LiMo2Ni7 (space group C2/m) was studied in r2SCAN, where its density ρ equals 8.74 g/cc, its formation energy ΔEcp relative to the most competing phases equals 58 meV/atom, its E_coh per atom equals 4.53 eV/atom and its D(EF) equals 0.80 per eV per atom.